According to r²SCAN+rVV10 shifted to the HSE06 gap, ScTeBr (space group Pmmn) has a zero-frequency electronic refractive index of 2.67, a clamped-ion dielectric permittivity ε(∞) of 7.13, a n(589 nm) of 3.07, a zero-frequency electronic birefringence Δn(0) of 0.457, a refractive-index anisotropy at 589 nm of 0.707 and a direct absorption onset at α = 1 μm⁻¹ of 1.79 eV. At the r²SCAN shifted to the HSE06 gap level, ZnGa2SiAs4 (space group I-42m) shows a zero-frequency electronic refractive index of 3.23, a clamped-ion dielectric permittivity ε(∞) of 10.4, a n(589 nm) of 3.75, a zero-frequency electronic birefringence Δn(0) of 0.014, a refractive-index anisotropy at 589 nm of 0.051 and a direct absorption onset at α = 1 μm⁻¹ of 1.78 eV. At the r²SCAN shifted to the HSE06 gap level, O₃PRb₃S (space group R3c, #161) shows a zero-frequency electronic refractive index of 1.65, a clamped-ion dielectric permittivity ε(∞) of 2.72, a n(589 nm) of 1.67, a zero-frequency electronic birefringence Δn(0) of 0.055, a refractive-index anisotropy at 589 nm of 0.061 and an Abbe number (νd) of 39. At the r²SCAN+rVV10 shifted to the HSE06 gap level, C₁₃H₁₀ClNO (space group P-1, #2) shows a zero-frequency electronic refractive index of 1.85, a clamped-ion dielectric permittivity ε(∞) of 3.41, a n(589 nm) of 1.91, a zero-frequency electronic birefringence Δn(0) of 0.465, a refractive-index anisotropy at 589 nm of 0.545 and an Abbe number (νd) of 17. At the r²SCAN shifted to the HSE06 gap level, CaIrO3-type Al2O3 (space group Cmcm) shows a zero-frequency electronic refractive index of 1.77, a clamped-ion dielectric permittivity ε(∞) of 3.13, a n(589 nm) of 1.78, a zero-frequency electronic birefringence Δn(0) of 0.025, a refractive-index anisotropy at 589 nm of 0.026 and an Abbe number (νd) of 83. As measured, Al2O3 (phase not stated) has a size of the birefringence of 0.008. As measured, Al2O3 (sapphire, R-3c) has a refractive index of 1.755 (single crystal, at 1010 nm, slightly birefringent) and an electronic permittivity of 3.071 (single crystal, extrapolated from visible refractive index, refractive index dispersion). According to r²SCAN+rVV10 shifted to the HSE06 gap, Ac₂Li₃Se₆Y (space group C2/m, #12) has a zero-frequency electronic refractive index of 2.47, a clamped-ion dielectric permittivity ε(∞) of 6.11, a n(589 nm) of 2.65, a zero-frequency electronic birefringence Δn(0) of 0.080, a refractive-index anisotropy at 589 nm of 0.126 and a direct absorption onset at α = 1 μm⁻¹ of 2.83 eV. According to r²SCAN shifted to the HSE06 gap + spin-orbit coupling, BaNa₂O₇Pa₂ (space group I4/mmm, #139) has a zero-frequency electronic refractive index of 1.87, a clamped-ion dielectric permittivity ε(∞) of 3.50, a n(589 nm) of 1.90, a zero-frequency electronic birefringence Δn(0) of 0.039, a refractive-index anisotropy at 589 nm of 0.039 and an Abbe number (νd) of 38. At the r²SCAN shifted to the HSE06 gap level, PbCuScSe3 (space group Cmcm) shows a zero-frequency electronic refractive index of 3.25, a clamped-ion dielectric permittivity ε(∞) of 10.5, a n(589 nm) of 3.89, a zero-frequency electronic birefringence Δn(0) of 0.120, a refractive-index anisotropy at 589 nm of 0.239 and a direct absorption onset at α = 1 μm⁻¹ of 1.97 eV. At the r²SCAN+rVV10 shifted to the HSE06 gap level, HPaSeTe (space group R3m, #160) shows a zero-frequency electronic refractive index of 3.20, a clamped-ion dielectric permittivity ε(∞) of 10.2, a n(589 nm) of 4.42, a zero-frequency electronic birefringence Δn(0) of 0.249, a refractive-index anisotropy at 589 nm of 0.529 and a direct absorption onset at α = 1 μm⁻¹ of 2.06 eV. At the r²SCAN+U shifted to the HSE06 gap level, Ce₂O₇Si₂ (space group P2₁/c, #14) shows a zero-frequency electronic refractive index of 1.70, a clamped-ion dielectric permittivity ε(∞) of 2.90, a n(589 nm) of 1.72, a zero-frequency electronic birefringence Δn(0) of 0.007, a refractive-index anisotropy at 589 nm of 0.007 and an Abbe number (νd) of 70. Experimentally, Ce2O7Si2 (phase not stated) has a refractive index of 1.77 (at 589 nm). According to r²SCAN shifted to the HSE06 gap, Ba₂O₆PuTa (space group C2/m, #12) has a zero-frequency electronic refractive index of 2.13, a clamped-ion dielectric permittivity ε(∞) of 4.53, a n(589 nm) of 2.25, a zero-frequency electronic birefringence Δn(0) of 0.071, a refractive-index anisotropy at 589 nm of 0.123 and a direct absorption onset at α = 1 μm⁻¹ of 2.66 eV. According to r²SCAN shifted to the HSE06 gap, Ac₂N₂Te (space group C2/c, #15) has a zero-frequency electronic refractive index of 2.77, a clamped-ion dielectric permittivity ε(∞) of 7.66, a n(589 nm) of 3.05, a zero-frequency electronic birefringence Δn(0) of 0.045, a refractive-index anisotropy at 589 nm of 0.133 and a direct absorption onset at α = 1 μm⁻¹ of 1.77 eV.